Calculated properties

WC gives ZrTa3Nb4 [#123] a DOS within ~0.2 eV of E_F of 1.586 states/eV per atom.
r2SCAN+rVV10 predicts that VWS4 [Amm2] (on the lattice of NbWS4) has a DOS within ~0.2 eV of E_F of 0.235 states/eV per atom, a near-E_F spin polarization of -48.77 % and a highest spin moment of any atom of 1.049 Bohr magnetons.
PBEsol predicts that GeSb2Se2Te2 [R-3m] (-1% biaxial strain in the (10-10) plane) has a DOS within ~0.2 eV of E_F of 0.130 states/eV per atom, a strain energy per atom of 1.614 meV per atom and an average in-plane stress (tensile positive) of -0.952 GPa.
HSE06 gives Be2PbS3 [#164] a DOS within ~0.2 eV of E_F of 0.042 states/eV per atom.
r2SCAN gives SrAu2AgGe [#44] a DOS within ~0.2 eV of E_F of 0.418 states/eV per atom, a direction-averaged ω_p of 4.954 eV and a ρ_0λ averaged over transport directions of 15.45 10⁻¹⁶ Ω m².
WC predicts that Ag5Se [P-62m] has a DOS within ~0.2 eV of E_F of 0.167 states/eV per atom.
optB86b-vdW gives WIr5 [#65] a DOS within ~0.2 eV of E_F of 0.667 states/eV per atom.
r2SCAN predicts that BeAg2GeTe4 [#121] (fixed BeAg2SnTe4 cell) has a DOS within ~0.2 eV of E_F of 0.188 states/eV per atom.
MS1 gives V2Pt [Fmmm] a DOS within ~0.2 eV of E_F of 1.110 states/eV per atom and an average band velocity magnitude at E_F of 3.049 10⁵ m/s.
HISS+SOC gives CaRh2GaSi [#107] (under 15 GPa pressure) a DOS within ~0.2 eV of E_F of 0.280 states/eV per atom.
revTPSS gives Sc2ZrIn [#123] a DOS within ~0.2 eV of E_F of 0.943 states/eV per atom and an average band velocity magnitude at E_F of 2.958 10⁵ m/s.
SCAN+rVV10 gives HfPbSe3Te [#156] ((0001)-plane biaxial strain: +0.8%) a DOS within ~0.2 eV of E_F of 0.184 states/eV per atom.
r2SCAN predicts that CuAl7 [#123] (fixed AgAl7 cell) (remark: doubtful) has a DOS within ~0.2 eV of E_F of 0.343 states/eV per atom.
r2SCAN-L gives iron chromium sulfide [#12] a DOS within ~0.2 eV of E_F of 0.730 states/eV per atom.
HSE06 predicts that Cd3SeC3 [#187] (fixed Ca3SeC3 cell) has a DOS within ~0.2 eV of E_F of 0.324 states/eV per atom.
WC predicts that Ag4AuSn [#5] (uniaxial strain ε = -3.6% along [001]) has a DOS within ~0.2 eV of E_F of 0.281 states/eV per atom.
TM predicts that WSi2C3 [#156] has a DOS within ~0.2 eV of E_F of 0.277 states/eV per atom.
LDA gives zirconium ditelluride [#166] (uniaxial strain ε = +2.4% along [11-20]) a DOS within ~0.2 eV of E_F of 0.285 states/eV per atom and an average band velocity magnitude at E_F of 4.485 10⁵ m/s.
r2SCAN gives LaSi3 [#59] a DOS within ~0.2 eV of E_F of 0.422 states/eV per atom.
PBEsol gives Cd3Sn [#221] (remark: doubtful) a DOS within ~0.2 eV of E_F of 0.445 states/eV per atom and an average band velocity magnitude at E_F of 11.83 10⁵ m/s.
LDA gives CrB-type calcium monosilicide (uniaxial strain ε = -1% along [100]) a DOS within ~0.2 eV of E_F of 0.483 states/eV per atom, an average band velocity magnitude at E_F of 3.781 10⁵ m/s, a strain energy per atom of 0.639 meV per atom and a stress along the uniaxial loading direction (positive for tension) of -0.901 GPa.
HSE06 gives ZrMoW2N2 [Amm2] a DOS within ~0.2 eV of E_F of 0.364 states/eV per atom.
PBEsol predicts that ZrTa2C [#65] (biaxially strained by +2% in the (001) plane, cell otherwise fixed) has a DOS within ~0.2 eV of E_F of 0.540 states/eV per atom, an average band velocity magnitude at E_F of 3.434 10⁵ m/s, a strain energy per atom of 18.53 meV per atom and an average in-plane stress (tensile positive) of 8.812 GPa.
HSE06 gives CaPtN [#131] ((110)-plane biaxial strain: +4.5%) a DOS within ~0.2 eV of E_F of 0.244 states/eV per atom, a strain energy per atom of 21.59 meV per atom and an average in-plane stress (tensile positive) of 4.362 GPa.
revTPSS gives CaScSe2 [P4/mmm] (on the lattice of CaYSe2) a DOS within ~0.2 eV of E_F of 0.473 states/eV per atom and an average band velocity magnitude at E_F of 5.080 10⁵ m/s.
HSE06 predicts that titanium trialuminide [#47] has a DOS within ~0.2 eV of E_F of 0.328 states/eV per atom.
HSE06 predicts that GeSn4C [#8] has a DOS within ~0.2 eV of E_F of 0.099 states/eV per atom, a G_Hill of 38.13 GPa, a Hill Young's modulus E_H of 95.36 GPa, a Poisson's ratio from the Hill-averaged bulk and shear moduli of 0.250, a speed of sound (longitudinal, polycrystalline) of 4.342 km/s and a transverse elastic wave velocity in the polycrystal of 2.506 km/s.
r2SCAN+SOC predicts that TlInS [#63] ((001)-plane biaxial strain: -0.8%) has a DOS within ~0.2 eV of E_F of 0.166 states/eV per atom.
LDA predicts that RuNiAg2 [#225] has a DOS within ~0.2 eV of E_F of 0.754 states/eV per atom, an average band velocity magnitude at E_F of 2.569 10⁵ m/s, a near-E_F spin polarization of -43.95 % and a highest spin moment of any atom of 1.419 Bohr magnetons.
rVV10 gives NbWSe2Te2 [P-6m2] a DOS within ~0.2 eV of E_F of 0.763 states/eV per atom.
HSEsol gives Rb3O4F [#139] a DOS within ~0.2 eV of E_F of 0.943 states/eV per atom.
LDA gives ScZr2Zn6 [#191] a DOS within ~0.2 eV of E_F of 0.729 states/eV per atom.